Simulation summary

stannite-type copper zinc germanium selenide, -2.4% [100] uniaxial strain | LDA | strain energy: 1.959 meV per atom | uniaxial stress σ (positive in tension): -1.224 GPa
MnFeAl2 [P4/mmm, No. 123], -1% (100) biaxial strain | MACE-MPA-0 (machine-learned potential) | strain energy: 1.108 meV per atom | average of the two in-plane principal stresses (tension taken as positive): -1.399 GPa
ordered GeS0.2Se0.2Te0.6 [Cm, No. 8], -2% (001) biaxial strain | r2SCAN+SOC | strain energy: 3.539 meV per atom | average of the two in-plane principal stresses (tension taken as positive): -1.122 GPa
tetragonal barium metaplumbate [I4/mcm, No. 140], +2% (100) biaxial strain | r2SCAN+rVV10 | strain energy: 7.917 meV per atom | average of the two in-plane principal stresses (tension taken as positive): 3.918 GPa
B4N3P [Cm, No. 8], -1% (001) biaxial strain | GFN1-xTB (tight binding) | strain energy: 3.143 meV per atom | average of the two in-plane principal stresses (tension taken as positive): -6.931 GPa
α′-Ag3In, under uniaxial strain of +1% in the [111] direction, other dimensions fixed | WC (remark: doubtful: the k-mesh, or the interpolation on it, may be too coarse) | strain energy: 0.627 meV per atom | uniaxial stress σ (positive in tension): 1.204 GPa
Co2NbSi2 [I4/mmm, No. 139], +2.4% (100) biaxial strain | SevenNet-l3i5 (machine-learned potential) | strain energy: 7.833 meV per atom | average of the two in-plane principal stresses (tension taken as positive): 4.010 GPa
3R-WS2 [R3m], +2.4% uniaxial strain along [1-100] | SCAN+rVV10 | strain energy: 6.803 meV per atom | uniaxial stress σ (positive in tension): 5.430 GPa
hexagonal cadmium selenide, -2% (10-10) biaxial strain | Stillinger-Weber (force field) | strain energy: 7.696 meV per atom | average of the two in-plane principal stresses (tension taken as positive): -2.273 GPa
AuAg3 [I4/mmm, No. 139], -3% (001) biaxial strain | EAM (force field) | strain energy: 10.77 meV per atom | average of the two in-plane principal stresses (tension taken as positive): -3.727 GPa
ordered Sn0.2Ge0.8Se0.8Te0.2 [R3m, No. 160], -1.5% (0001) biaxial strain | GGA-PBEsol (remark: doubtful: it relaxed to a cell whose proportions differ from the given one's by over 8%) | strain energy: 3.318 meV per atom | average of the two in-plane principal stresses (tension taken as positive): -1.513 GPa
NaKInGaF6 [F-43m], +3% shear strain between [001] and [110] | GGA-PBEsol | strain energy: 0.469 meV per atom | τ: 0.368 GPa
SrBiBS4 [C2/m, No. 12], -1.2% (100) biaxial strain | MACE-MPA-0 (machine-learned potential) | strain energy: 1.458 meV per atom | average of the two in-plane principal stresses (tension taken as positive): -0.831 GPa
cubic aluminum phosphide, +1% [110] uniaxial strain | rSCAN | strain energy: 0.824 meV per atom | uniaxial stress σ (positive in tension): 1.343 GPa
Ti3ReNi2 [P4/mmm, No. 123], under uniaxial strain of +3% in the [100] direction, other dimensions fixed | MACE-MPA-0 (machine-learned potential) | strain energy: 9.918 meV per atom | uniaxial stress σ (positive in tension): 7.399 GPa
ordered Mg0.5Cd0.25Hg0.25Se [Pm, No. 6], +0.5% (100) biaxial strain | MACE-MPA-0 (machine-learned potential) | strain energy: 0.248 meV per atom | average of the two in-plane principal stresses (tension taken as positive): 0.263 GPa
ordered Ge0.75Si0.25 [Pmma, No. 51], -3% (010) biaxial strain | GFN1-xTB (tight binding) | strain energy: 16.99 meV per atom | average of the two in-plane principal stresses (tension taken as positive): -3.474 GPa
Rb2PdAsP [P21/m], +2.4% biaxial strain in the (001) plane | GGA-PBEsol | strain energy: 2.650 meV per atom | average of the two in-plane principal stresses (tension taken as positive): 0.579 GPa
ordered Sr0.5Ca0.5O [R-3m, No. 166], -4.5% (11-20) biaxial strain | PET-OMat-S (machine-learned potential) | strain energy: 42.88 meV per atom | average of the two in-plane principal stresses (tension taken as positive): -10.14 GPa
YSc3O8 [Cm, No. 8], -0.8% (010) biaxial strain | r²SCAN | strain energy: 1.172 meV per atom | average of the two in-plane principal stresses (tension taken as positive): -2.093 GPa
Cs3Au2I [Immm, No. 71], -3% [001] uniaxial strain | GGA-PBEsol | strain energy: 0.998 meV per atom | uniaxial stress σ (positive in tension): -0.213 GPa
ordered HgS0.25Se0.25Te0.5 [I-42m, No. 121], +1.2% [110] uniaxial strain | PET-OMat-S+D3(BJ) (machine-learned potential) | strain energy: 0.497 meV per atom | uniaxial stress σ (positive in tension): 0.419 GPa
2H-silicon carbide, [1-100]–[11-20] shear strain: +3% | rev-vdW-DF2 | strain energy: 5.791 meV per atom | τ: 5.920 GPa
Hf2N2Se [P6_3/mmc, No. 194], +1.5% equibiaxial strain in (0001), other strain components zero | r²SCAN | strain energy: 8.633 meV per atom | average of the two in-plane principal stresses (tension taken as positive): 5.951 GPa
2H-BaNiO3 [P63/mmc], +2% biaxial strain in the (0001) plane | GGA-PBEsol | strain energy: 6.766 meV per atom | average of the two in-plane principal stresses (tension taken as positive): 4.019 GPa
Mg2CdO3 [P-3m1, No. 164], -1.6% (10-10) biaxial strain | mBEEF | strain energy: 6.026 meV per atom | average of the two in-plane principal stresses (tension taken as positive): -5.495 GPa
tin dioxide [Pbca, No. 61], +1% (001) biaxial strain | SevenNet-l3i5 (machine-learned potential) | strain energy: 2.184 meV per atom | average of the two in-plane principal stresses (tension taken as positive): 2.733 GPa
Ga2TaAsO8 [Cmmm, No. 65], -3.6% equibiaxial strain in (010), other strain components zero | r²SCAN | strain energy: 63.91 meV per atom | average of the two in-plane principal stresses (tension taken as positive): -30.58 GPa
Cs2P2SO5 [Imm2, No. 44], +2% equibiaxial strain in (001), other strain components zero | GGA-PBEsol | strain energy: 1.845 meV per atom | average of the two in-plane principal stresses (tension taken as positive): 0.601 GPa
ordered Cs0.2K0.4Rb0.4F [C2/m, No. 12], -2% [001] uniaxial strain | GGA-PBEsol | strain energy: 0.756 meV per atom | uniaxial stress σ (positive in tension): -0.548 GPa
ordered Cd0.25Hg0.75O [Pm, No. 6], -2% (010) biaxial strain | r2SCAN+D3(BJ) | strain energy: 7.096 meV per atom | average of the two in-plane principal stresses (tension taken as positive): -3.959 GPa
HfPdCuIn [F-43m, No. 216], +4.5% equibiaxial strain in (110), other strain components zero | SevenNet-l3i5 (machine-learned potential) | strain energy: 54.40 meV per atom | average of the two in-plane principal stresses (tension taken as positive): 10.11 GPa